Crystal & Symmetry & System & Theory & Remark & Defect formation energy [eV] \\
\hline
CaPd$_{2}$Au$_{10}$ & P$\bar{1}$, #2 & neutral interstitial palladium (Pd$_{i}$), 26-atom cell, from the pure elements & HSE06 & doubtful: it includes the strain energy of another functional's geometry & 0.75 \\
Hf$_{2}$Nb$_{2}$WC$_{5}$ & R3m, #160 & neutral niobium vacancy (VNb) (site 1 of 2), 40-atom cell, from the pure elements & r2SCAN & - & 5.52 \\
HfNbNiSi2 & C2/m & neutral Hf vacancy, 30-atom cell, from the pure elements & HSE06 & doubtful: it includes the strain energy of another functional's geometry & 3.79 \\
TiPtSTe$_{3}$ & P3m1, #156 & neutral tellurium vacancy (VTe) (site 2 of 3), 24-atom cell, from the pure elements & r²SCAN+rVV10 & doubtful: it includes the strain energy of another functional's geometry & 1.52 \\
TiPt9Pd2 & P4/mmm & neutral Pt vacancy (site 1 of 4), 24-atom cell, from the pure elements & r2SCAN & - & 1.51 \\
Y$_{2}$Ni$_{3}$Cu & P6$_{3}$/mmc, #194 & neutral yttrium vacancy (VY), 36-atom cell, from the pure elements & r2SCAN & - & 0.29 \\
ordered Cd$_{0.5}$Hg$_{0.25}$Zn$_{0.25}$S & I$\bar{4}$, #82 & neutral interstitial sulfur (S$_{i}$), 32-atom cell, from the pure elements & r²SCAN+D4 & - & 1.49 \\
Hf$_{6}$GeAs$_{2}$ & P31m, #157 & neutral arsenic vacancy (VAs), 27-atom cell, from the pure elements & r2SCAN & - & 4.36 \\
Y6Ga2Al & P-62m & neutral Y vacancy (12-fold site), 27-atom cell, from the pure elements & HSE06 & doubtful: it includes the strain energy of another functional's geometry & 1.56 \\
Ga$_{4}$Al$_{2}$As$_{5}$Sb & P1, #1 & neutral aluminum-on-gallium antisite defect (AlGa) (site 2 of 4), 24-atom cell, from the pure elements & PBEsol & - & -0.25 \\
ordered Hf$_{0.75}$Ti$_{0.25}$S$_{0.5}$Se$_{1.5}$ & C2/m, #12 & neutral sulfur vacancy (VS), 36-atom cell, from the pure elements & HSE06+D3(BJ) & doubtful: it includes the strain energy of another functional's geometry & 4.23 \\
TaWMoSi6 & I4mm & neutral Ta-on-W antisite, 36-atom cell, from the pure elements & r2SCAN & - & -0.19 \\
MgNi$_{9}$Ge$_{2}$ & P4/mmm, #123 & neutral germanium vacancy (VGe), 48-atom cell, from the pure elements & r2SCAN & - & 2.82 \\
NiCo$_{2}$Te$_{4}$ & I4$_{1}$/amd, #141 & neutral cobalt-on-nickel antisite defect (CoNi), 28-atom cell, from the pure elements & HSE06 & doubtful: it includes the strain energy of another functional's geometry & 1.55 \\
CaMg2PAs & P3m1 & neutral As interstitial, 30-atom cell, from the pure elements & PBEsol & - & 2.87 \\
TiTaRu$_{6}$ & P4/mmm, #123 & neutral tantalum-on-ruthenium antisite defect (TaRu) (next to 8 Ru and 4 Ti), 32-atom cell, from the pure elements & PBEsol & - & -0.78 \\